Calculated properties

NiAu2Zn (No. 123), neutral Ni-on-Au antisite defect, 32-atom supercell, elemental reference states; N12 (remark: doubtful: it includes the strain energy of another functional's geometry); energy of formation 0.2 eV